Computed values

compound; case; functional; remark; result
methylated amorphous SiO2 (a model of SiOCH), with 2.8 Si-CH3 and 1.4 OH per nm²; "reaction [C2H3O2]* + MoCl5 → Cl* + [C2H3O2]MoCl4 at a full inhibitor layer of acetic acid (bound by AcOH + OH* → C2H3O2* + H2O; 0.7 per nm²), 1.45 nm² cell, gas at 10 Pa"; transition-state theory on optB88-vdW//r2SCAN+rVV10; "not checked against measurements; from a constrained structure, not a true saddle; one patch of a glass that a learned potential made; the slab may have a lower form; with estimated vibrations"; "common logarithm of the net per-site reaction rate in s⁻¹ at 250 °C, competition from other reactions ignored -6.3; common logarithm of the net per-site reaction rate in s⁻¹ at 400 °C, competition from other reactions ignored -5.1; common logarithm of the net per-site reaction rate in s⁻¹ at 550 °C, competition from other reactions ignored -4.3"
bare Ru(0001); "reaction PhSH → S* + C6H5* + H* (in which further bonds part too; PhSH = benzenethiol), 1.01 nm² cell, gas at 10 Pa"; transition-state theory on rev-vdW-DF2//r2SCAN+rVV10; "this method missed its lab check on sticking probabilities; other bonds change too; with estimated vibrations"; "common logarithm of the net per-site reaction rate in s⁻¹ at 150 °C, competition from other reactions ignored 4.4; common logarithm of the net per-site reaction rate in s⁻¹ at 250 °C, competition from other reactions ignored 4.3; common logarithm of the net per-site reaction rate in s⁻¹ at 350 °C, competition from other reactions ignored 4.3; common logarithm of the net per-site reaction rate in s⁻¹ at 450 °C, competition from other reactions ignored 4.3"